Within r²SCAN+rVV10 shifted to the HSE06 gap, C2H3CuN4 (space group P21/c) is found to have an onset of direct absorption at 1 per μm of 4.11 eV, a theoretical onset above band gap of 0.27 eV, an onset of direct absorption at 10 per μm of 4.61 eV, a direct absorption at 589 nm of 0.00 per μm and an efficiency of an ideal solar cell 0.5 μm thick by direct absorption of 0.0 %.